Calculated properties

According to transition-state theory on r2SCAN+rVV10, the reaction NH2* + Hthd → thd* + NH3 (Hthd = 2,2,6,6-tetramethyl-3,5-heptanedione (enol)) on amorphous Si3N4 with surface densities of 4.3 NH2 and 4.3 NH per nm² (2.33 nm² surface unit cell, gas-phase pressure of 10 Pa) (remark: this method missed its lab check on sticking probabilities; a higher saddle may lie on the way; an upper limit; its edge-sharing tetrahedra may be unusually reactive; one patch of a glass that a learned potential made; the slab has a lower form) has a log10 of the net rate per site in s⁻¹, ignoring competing reactions (150 °C) of -5.8, a log10 of the net rate per site in s⁻¹, ignoring competing reactions (250 °C) of -5.1, a log10 of the net rate per site in s⁻¹, ignoring competing reactions (350 °C) of -4.7 and a log10 of the net rate per site in s⁻¹, ignoring competing reactions (450 °C) of -4.3.

According to RPBE on rescaled r2SCAN geometries, a freestanding 0.43-nm-diameter nanowire oriented along the [110] direction of ZrN (space group Fm-3m) (4-atom Zr2N2 repeat unit) (remark: this method missed its lab check on elements' work functions; counted from a Fermi level inside its gap) has a work function of 3.38 eV.

According to B2GP-PLYP-D3(BJ)//ωB97X-D3(BJ), the gas-phase dissociative electron attachment e⁻ + InH2(SiMe3) → InH(SiMe3)⁻ + H (remark: not checked against measurements) has a thermochemical threshold energy at 0 K of 1.50 eV.

According to HSE06-D3(BJ)//r2SCAN+rVV10, the reaction Al(CH3)3(g) + H* → Al(CH3)2* + CH4(g) (exchange with a surface group; the molecule's C atom bonds to the surface group's H atom, and the rest of the molecule stays on the surface) at a surface P atom on H-covered, 2×2-reconstructed GaP(001) surface (one hydrogen atom per dimer, 1.18 nm² surface cell) (remark: not checked against measurements) has an adsorption energy before reaction (negative if bound) of -1.23 eV, a reaction energy (from the separated reactants to the separated products) of -1.03 eV, a reaction energy (from the separated reactants to the adsorbed products, before desorption) of -1.30 eV and a desorption energy of the gaseous product of 0.27 eV.

According to r2SCAN+rVV10, the ligand transfer O* + SOCl2 → O-SOCl* + Cl*, which hands Cl to a top W atom (originally bonded to 5 O) on clean monoclinic WO3(001) surface (1.08 nm² slab cell) has a zero-point correction to the activation barrier (from the adsorbed state) of -0.02 eV, a zero-point correction to the transition-state energy (relative to the separated reactants) of 0.02 eV and a zero-point correction to the adsorption energy before reaction of 0.04 eV.

According to transition-state theory with Eckart tunneling on ωB97M-V//ωB97X-D3(BJ), the abstraction reaction Si(CH3)4 + OH → Si(CH2)(CH3)3 + H2O in the gas phase has a log10 of the rate constant in cm³ molecule⁻¹ s⁻¹ (100 °C, high-pressure limit) of -12.1, a log10 of the rate constant in cm³ molecule⁻¹ s⁻¹ (200 °C, high-pressure limit) of -12.1, a log10 of the rate constant in cm³ molecule⁻¹ s⁻¹ (300 °C, high-pressure limit) of -12.0 and a log10 of the rate constant in cm³ molecule⁻¹ s⁻¹ (400 °C, high-pressure limit) of -11.9.

According to DFT-r2SCAN, a •Si≡C_3 centre near the polar-face 4H-SiC/SiO2 interface (0.8 Å into the 4H-SiC from interface 1, the Si face, (0001), of 4H-SiC against SiO2, total charge 0, reaction: Si-H → bare Si + H in a nearby bond) (remark: one path at one site in one model; the bonds that change differ from those named; the reactants have a lower arrangement; the same calculation in HSE06 missed its lab check) has a reaction energy (final less initial state) of 2.02 eV.

According to HSE06-D3(BJ) on r2SCAN+rVV10 geometries, a bilayer of GaSe-type Ga2SSe (Se-Ga-Ga-S from the bottom) on H-MoTe2 midway between AbA BaaB and AbA CbbC stacking (stacking sequence read from the bottom up, capital letters denote anions, lattice-matched by strain) (remark: not checked against measurements) has an electrostatic potential step (vacuum above minus below) of -170.4 mV.

According to ωB97M-V/SMD//B3LYP-D4, H2O2 + InCl2(PH2)(H2O) → H2O + InCl2(OPH2)(H2O) (in water) (in pure water, 1 M undissociated molecules, continuum solvation only) (remark: checked against only a few measurements) has a Gibbs energy of reaction at 25 °C of -284.4 kJ/mol and an electronic energy of reaction of -301.2 kJ/mol.

At the HSE06 on r2SCAN geometries level, SiGe (F-43m) with Bi on 6.25% of the Si sites (1.5×10²¹ cm⁻³) (ordered alloy, periodic array of neutral dopants, at the undoped r2SCAN lattice, no spin-orbit coupling) (remark: not checked against measurements) shows a Fermi level above the conduction band edge (undoped host with as many electrons in rigid bands) of 0.370 eV and a density of states at the Fermi level (undoped host with as many electrons in rigid bands) of 6.8e+21 per eV per cm³.

At the r2SCAN+rVV10 with HSE06 band edges level, Ag_i in 2H-MoS2 (space group P63/mmc) (at the chemical-potential limit giving the lowest formation energy, Δμ(Ag) = 0 eV (elemental reference)) (remark: a lower state may be missing; not checked against measurements) shows a formation energy with Fermi level at valence band top (charge +1) of 1.04 eV and a formation energy with Fermi level in mid gap of 1.78 eV.

According to DFT-PBEsol, 1L-NbOBr2 in the NbOI2-type phase (at +4% strain along the halogen-bridged axis with the other axis held, relaxed from a polar start) (remark: not checked against measurements) has a valence band maximum relative to the vacuum above of -5.552 eV and a conduction band minimum relative to the vacuum above of -4.878 eV.

At the DFT-r2SCAN level, a freestanding 1.69-nm-diameter nanowire oriented along the [100] direction of Mo (space group Im-3m) (temperature 300 K, axial current flow, 45 atoms in the 1D unit cell) (remark: not checked against measurements) shows a ballistic conductance (Fermi level shifted by -0.2 eV) of 27.5 G₀, a ballistic conductance (Fermi level shifted by -0.1 eV) of 30.5 G₀, a ballistic conductance (Fermi level shifted by +0.1 eV) of 30.7 G₀ and a ballistic conductance (Fermi level shifted by +0.2 eV) of 30.7 G₀.

At the r2SCAN ΔSCF level, an O atom (neighbours Ga at 1.81 Å (which has 4 O), Ga at 1.93 Å (5 O), Ga at 1.95 Å (5 O)) in amorphous GaZnO_x (Ga/Zn = 5/1) (defect-free quenched configuration #2) (remark: not checked against measurements; a learned potential made the glass) shows a core-level O 1s binding-energy shift (relative to its element's mean in the defect-free film) of -0.15 eV.

At the DFT-HSE06 level, Gd-doped monoclinic Hf0.5Zr0.5O2 (P21/c) with Gd on 12.5% of cation sites and charge-compensating vacancies on 3.12% of O sites (stress-free, Hf14Zr14Gd4O62 SQS supercell, one configuration) (remark: not checked against measurements) shows a shortest edge of the pseudocubic cell of 5.189 Å, a middle edge of the pseudocubic cell of 5.222 Å and a longest edge of the pseudocubic cell of 5.343 Å.

According to HSE06 on r2SCAN geometries, an O atom (bonded to 2 Ga and 2 Zn at 1.82 to 2.32 Å) in amorphous In-Ga-Zn oxide (In:Ga:Zn = 1:2:1) (defect-free, quenched sample 2) (remark: such values missed their lab check; a learned potential made the glass; the sign means little, as η is near 1) has a quadrupole coupling C_Q of ¹⁷O of -3.68 MHz.

According to r2SCAN+rVV10//rev-vdW-DF2, Ti(HI)(NH)I3/TiN(100) with mixed N/Ti termination (remark: the same calculation in rev-vdW-DF2 missed its lab check) has a formation energy (against Ti(s), HI(g), NH3(g) and H2(g)) of -8.41 eV.

At the RPBE on r2SCAN geometries level, one impact of a neutral 35 eV Ar atom on uncovered W(110) substrate (θ_i = 0° from the normal, aim point 0.1 Å off the topmost W, impact parameter b = 0.10 Å (top W) and 1.48 Å (W, 2.1 Å deep), T_slab = 0 K, at peak projectile force F_max) (remark: not checked against measurements; one trajectory, not a mean) shows a potential energy (relative to the slab at rest and the projectile far away) of 30.18 eV.

According to HSE06-D3(BJ)//r2SCAN+rVV10, the reaction O-ZnEt* + H2O → O-Zn(OH)* + C2H6 (co-reactant's ligand exchange; following O-H* + ZnEt2 → O-ZnEt* + C2H6; the grafted Zn is bonded to one O and one OH of the surface) on hexagonal wurtzite ZnO(0001) surface hydroxylated with 5.6 bridge-bonded OH per nm² (in-plane supercell area 1.08 nm²) (remark: not checked against measurements; the polar slab has an unscreened field) has an adsorption energy before reaction (negative if bound) of -1.18 eV, a reaction energy (from the separated reactants to the separated products) of -0.90 eV, a reaction energy (from the separated reactants to the adsorbed products, before desorption) of -1.25 eV and a desorption energy of the gaseous product of 0.35 eV.

According to detailed balance with unit sticking on rev-vdW-DF2, cyclo[C(C(CH2)(CH3))CHCHC(CH3)CHCH]/Ru(0001) adsorption system (remark: this method missed its lab check on binding energies) has a log10 of the desorption rate constant in s⁻¹ (200 °C) of -22.6, a log10 of the desorption rate constant in s⁻¹ (300 °C) of -15.1 and a log10 of the desorption rate constant in s⁻¹ (400 °C) of -9.8.

According to PBEsol on HSE06 geometries, H_i in diamond cubic Si (charge 0, spin 1/2, about D3d symmetry, nucleus: Si with 4 Si at 2.34 to 2.36 Å, 3.55 Å from the atom with the most spin, mean of 6 alike) (remark: this charge is never the stable one; probably depends on the cell's size; rough, as it's sensitive to the k-mesh; the isotropic part lacks core polarization) has an isotropic ²⁹Si hyperfine coupling a of -7.54 MHz and an axial ²⁹Si hyperfine coupling b (A∥ = a + 2b) of 0.28 MHz.

According to harmonic transition-state theory on rev-vdW-DF2, loss of one F atom from adsorbed SiHF3 to the surface, forming SiHF2* and F*, on Si-terminated TiSi2 (C54) (111) (remark: this method missed its lab check on barriers; a pose with a barely broken bond is lower; a lower path, on which other bonds change too, may exist) has a log10 of the forward rate constant in s⁻¹ (200 °C) of 0.2, a log10 of the forward rate constant in s⁻¹ (300 °C) of 2.3 and a log10 of the forward rate constant in s⁻¹ (400 °C) of 3.7.

According to optB88-vdW//rev-vdW-DF2, dissociation of surface-bound cyclo[C(CHCH3)CHCHCHCH] into cyclo[C(CHCH3)CCHCHCH]* and H* on NiSi2(111) terminated by Si (remark: the same calculation in rev-vdW-DF2 missed its lab check) has an activation barrier from the adsorbed reactant of 1.73 eV and an energy of the transition state relative to the gas-phase reactant of -0.50 eV.

According to rev-vdW-DF2, Pd9Si2 (space group Pnma) has a volume of 14.7 Å³/atom.

According to binary-encounter-Bethe (BEB) theory on Hartree-Fock orbitals with an ωB97M-V threshold, gaseous AlH3(CO) (name: carbonyltrihydridoaluminium) (remark: not checked against measurements) has a total electron-impact ionization cross section at 12 eV of 0.394 Å², a total electron-impact ionization cross section at 15 eV of 1.44 Å², a total electron-impact ionization cross section at 20 eV of 3.04 Å², a total electron-impact ionization cross section at 30 eV of 5.31 Å², a total electron-impact ionization cross section at 50 eV of 6.83 Å² and a total electron-impact ionization cross section at 70 eV of 7.01 Å².

At the CCSD(T)//ωB97X-D3(BJ) level, gaseous GeCl(OEt) (name: chloro(ethoxo)germanium) (remark: not checked against measurements) shows a vertical ionization energy of 10.27 eV, an adiabatic ionization energy of 9.59 eV, a vertical electron affinity of 0.44 eV, an adiabatic electron affinity of 0.78 eV and an anion vertical detachment energy of 1.24 eV.

According to scalar-relativistic r2SCAN, an isolated system of one neutral manganese atom and one neutral tantalum atom (lowest-energy state found, μ > 0 for Ta(δ+) polarity) has a dipole moment (0.7 Å apart) of 2.17 D, a dipole moment (0.8 Å apart) of -0.40 D, a dipole moment (0.9 Å apart) of -0.46 D, a dipole moment (1 Å apart) of -0.45 D, a dipole moment (1.1 Å apart) of -0.40 D and a dipole moment (1.2 Å apart) of -0.45 D.

According to rev-vdW-DF2//r2SCAN+rVV10, the reaction Hf* + pyridine(g) → Hf(py)* (py = pyridine) at the added Hf atom (originally bonded to 6 F) on HfF4(100) with one added HfF4 unit (1.52 nm² cell) (remark: not checked against measurements) has a reaction energy of the ligand's uptake of -1.52 eV.

According to PBEsol (partly with r2SCAN force constants) + T-matrix and Boltzmann transport, an Er-on-Sn substitution in rutile tin dioxide (q = -1, defect density 1×10²⁰ cm⁻³, without phonon-carrier scattering, orientational average) (remark: the same calculation in r2SCAN missed its lab check on dopants that give free carriers; the defect's scattering is probably a little low) has a lattice thermal conductivity at 300 K (free paths limited by boundaries to 20 nm) of 9.53 W/(m K), a lattice thermal conductivity at 300 K (free paths limited by boundaries to 100 nm) of 16.4 W/(m K) and a lattice thermal conductivity at 300 K (free paths limited by boundaries to 1000 nm) of 24.0 W/(m K).

At the rev-vdW-DF2 level, the reaction of adsorbed NH2 with adsorbed O to form adsorbed NH and adsorbed OH on the Al-terminated (110) facet of Al3Ta (remark: not checked against measurements) shows a reaction energy (each species adsorbed separately) of 0.39 eV.

At the r2SCAN+rVV10 level, the non-polar Pbcn phase of HfO2 with 12.5% of the cations replaced by Sc and 12.5% by Nb (stress-free, Hf24Sc4Nb4O64 SQS supercell, one configuration) shows a volume per cation site of 36.04 Å³.

At the DD-r2SCAN level, Cr_Zr in monoclinic ZrO2 (space group P21/c) (ground-state configuration in each charge state) (remark: the supercell may bias an open shell's anisotropy; not checked against measurements) shows a slope of the formation energy with tensile biaxial strain in the (001) plane (charge -1, Fermi level at the valence band top) of 84 meV/% and a slope of the formation energy with tensile strain under uniaxial stress along [100] (charge -1, Fermi level at the valence band top) of -31 meV/%.